Simulation summary

crystal; case; functional; remark; result
otherwise H-saturated Si(110); reaction SbH3(g) → SbH2* + H* (dissociative adsorption) at two bonded surface atoms (bare Si and bare Si), slab model with a 1.25 nm² lateral cell; rev-vdW-DF2//r²SCAN+rVV10; r2SCAN+rVV10 missed its lab check on barriers; "activation barrier from the adsorbed state 0.14 eV; energy of the transition state above the separated reactants -0.35 eV; reverse activation barrier Ea(rev) 2.18 eV"
α-cristobalite SiO2(101) with 4.9 single silanols per nm²; reaction O-H* + SiH3(NiPr2) → O-SiH3* + HNiPr2 (first ligand exchange), 1.63 nm² cell; ωB97M-V//r²SCAN+rVV10; r2SCAN+rVV10 missed its lab check on barriers; "activation barrier from the adsorbed state 0.32 eV; energy of the transition state above the separated reactants -0.50 eV; reverse barrier from the adsorbed products 0.74 eV; Ea,overall incl. desorption (largest energy increase from any state to a later one) 0.50 eV"